Computed values

crystal	symmetry	case	method	remark	result
InGa$_{7}$Se$_{5}$S$_{3}$	P3m1, no. 156	-4.5% isotropic strain within the (0001) plane	r2SCAN+D3(BJ)	-	m$_{h}$* (harmonic average over directions) 0.425 m_e; energy relative to the unstrained structure 43.37 meV atom⁻¹; direction-averaged in-plane stress σ$_{ip}$ (positive for tension) -6.912 GPa
C$_{6}$H$_{9}$N$_{5}$Pd	P$\bar{1}$, no. 2	at p = 8 GPa	r2SCAN+rVV10	doubtful	electron band mass 3.76 m_e